Calculated properties

With r²SCAN+D3(BJ), we obtain for ZrSnSe₄ (space group C2/m) a ρ_calc of 5.569 g/cm3, a mean NN distance of 2.691 Å, a cell length a of 13.91 Å, a b-axis lattice constant of 3.795 Å, a cell parameter along the c axis of 6.683 Å and a conventional unit cell angle β of 117.3 deg. With PBE, we obtain for ScVSiGe (space group P2₁) (periodic 2/2 multilayer) a ρ_calc of 5.063 g/cm3, a mean NN distance of 2.514 Å, a cell length a of 6.823 Å, a b-axis lattice constant of 5.126 Å, a cell parameter along the c axis of 7.375 Å and a conventional unit cell angle β of 90.04 deg.